Task: estimate the r2SCAN molecular dynamics result for the recoil ejection of O from the surface of fluorinated (-111) surface of monoclinic HfO2 with 18.3 fluorine atoms per square nanometer (kick 25° from the outward normal at a random open azimuth to the O atom, which has 3 O-Hf bonds to the surface and lies 1.84 Å below the highest atom, 1.31 nm² cell at 0 K) (remark: not checked against measurements).
Answer: estimated residual outward kinetic energy of O after escape, for a recoil energy of 11.6 eV 0.24 eV and estimated residual outward kinetic energy of O after escape, for a recoil energy of 15.62 eV 4.03 eV

Task: estimate the r2SCAN molecular dynamics result for the recoil ejection of O from the surface of α-cristobalite SiO2(101) with 4.9 Cl per nm² (kick along the outward normal to the O atom, which has 2 O-Si bonds to the surface and lies 1.87 Å below the highest atom, 1.63 nm² cell at 0 K) (remark: not checked against measurements).
Answer: estimated residual outward kinetic energy of O after escape, for a recoil energy of 11.28 eV 0.19 eV and estimated residual outward kinetic energy of O after escape, for a recoil energy of 13.44 eV 2.92 eV

Q: What does r2SCAN molecular dynamics give for the recoil ejection of O from the surface of clean W(110) + 3.5 O/nm² (outermost surface O, 3-fold coordinated to W, kicked straight out along the normal, lateral cell area 0.85 nm², 0 K) (remark: not checked against measurements)?
A: The estimated residual outward kinetic energy of O after escape, for a recoil energy of 7.79 eV is 0.20 eV and the estimated residual outward kinetic energy of O after escape, for a recoil energy of 10.79 eV is 3.24 eV.

Q: What does r2SCAN molecular dynamics give for the recoil ejection of O from the surface of clean MgO(100) surface (outermost surface O, 5-fold coordinated to Mg, kicked straight out along the normal, lateral cell area 1.41 nm², 0 K) (remark: not checked against measurements)?
A: The estimated residual outward kinetic energy of O after escape, for a recoil energy of 11.16 eV is 0.12 eV, the estimated residual outward kinetic energy of O after escape, for a recoil energy of 11.77 eV is 0.65 eV and the estimated residual outward kinetic energy of O after escape, for a recoil energy of 13.62 eV is 2.64 eV.